Task: estimate the HSE06 on r²SCAN geometries result for an H atom (neighbours In at 1.75 Å (which has 5 O); nearest O at 2.59 and 2.74 Å) at interstitial H (charge -1; as H on metal; nearest metals In at 1.7 Å, Ga at 2.7 Å, Zn at 3.0 Å, Zn at 3.3 Å and Ga at 3.5 Å) in a-InGaZnO₄ at a low density of 5.24 g/cm³ (remark: such values missed their lab check, which had only other elements; a learned potential made the glass; usually not the lowest form at this charge).
Answer: quadrupolar coupling C_Q(²H) 0.057 MHz and EFG asymmetry parameter η 0.06